a-InGaZnO₄ obtained at a quenching rate of 3 K ps⁻¹, Zn atom (with a share of the trapped electrons; neighbours O at 1.96, 2.21 and 2.31 Å; nearest metal Zn at 2.53 Å; 1.57 Å from the defect) at an O vacancy holding one H (charge -1; as H on metal; the missing O was bonded to 2 Ga and 2 Zn; nearest metals Zn at 1.3 Å, Zn at 1.6 Å, Ga at 2.3 Å, In at 2.8 Å and Ga at 3.2 Å); LAK on r²SCAN geometries (remark: such values missed their lab check; a learned potential made the glass; it may ionize in a larger cell; metals trap two of the electrons, and in HSE06 such forms are almost never as stable as charge +1); quadrupole coupling C_Q of ⁶⁷Zn -30.5 MHz; field-gradient asymmetry η 0.20